Simulation summary

Q: What does rev-vdW-DF2 give for single-layer ZrS₂ stacked on polar single-layer CuInP₂Se₆ (supercell √3×√3 over 1×1, rotated 30°, polar layer adapted to fit, change from the polar dipole pointing away from ZrS₂ to pointing toward ZrS₂) (remark: not checked against measurements; rough, as the gap is nearly or fully closed)?
A: The shift of the electrostatic potential in the vacuum above relative to that in the vacuum below is 0.590 V, the variation of the valence band offset (VBO), taken as the edge of ZrS₂ minus that of the polar layer is -0.257 eV, the Δ[E_CBM(ZrS₂) − E_CBM(polar layer)] is -0.277 eV and the relative electrostatic potential shift ΔV_avg (ZrS₂ atomic-site average minus polar-layer atomic-site average) is 0.268 V.

Q: What does rev-vdW-DF2 give for monolayer boron phosphide on a polar monolayer of CuInP2Se6 (2×2 on 1×1 cells, the polar layer strained to fit, as the polar layer's dipole switches from away from boron phosphide to toward it) (remark: not checked against measurements)?
A: The shift of the electrostatic potential in the vacuum above relative to that in the vacuum below is 0.622 V, the change in the valence band offset (boron phosphide's edge minus the polar layer's) is -0.269 eV, the change in the conduction band offset (boron phosphide's edge minus the polar layer's) is -0.410 eV and the change in the mean electrostatic potential at boron phosphide's atoms relative to the polar layer's is 0.297 V.